Calculated properties

[r2SCAN+rVV10] rhombohedral InY3K4S8 (No. 166): minimum indium–sulfur bond distance d_min = 2.70 Å, minimum yttrium–sulfur bond distance d_min = 2.74 Å, minimum potassium–sulfur bond distance d_min = 3.14 Å
[r2SCAN+U] triclinic Co3Li5O8 (No. 1): minimum cobalt–oxygen bond distance d_min = 1.81 Å, minimum lithium–oxygen bond distance d_min = 1.97 Å